DFT results

Task: estimate the hybrid DFT (HSE06) result for a (010) slab of ordered NaCl0.8Br0.2 (space group C2/m) (film 4.0 angstroms in thickness).
Answer: computed smallest direct gap 5.466 eV